DFT results

- gallium nitride (GaN), In substitutional on Ga neighboring a Mg substitutional on Ga, charge 0, spin 1/2, about C1 symmetry, nucleus: Ga with 4 N at 1.91 to 1.96 Å, 1.91 Å from the atom with the most spin, the highest in isotropic coupling's size of 3 such: r²SCAN on HSE06 geometries (remark: may not be the lowest state of this charge; the cell is far too small for this state; sensitive to the k-mesh) ⁶⁹Ga quadrupolar coupling constant C_Q -11.4 MHz, integrated spin magnetization in the atom's Voronoi volume -0.001 electrons
- β-gallium oxide, Os substitutional on Ga, charge +1, spin 1, on the Ga site with 6 O at a mean 2.00 Å, about Cs symmetry, nucleus: Ga with 4 O at 1.82 to 1.90 Å, 3.36 Å from the atom with the most spin: PBEsol on HSE06 geometries ⁶⁹Ga quadrupolar coupling constant C_Q 21.0 MHz, integrated spin magnetization in the atom's Voronoi volume 0.008 electrons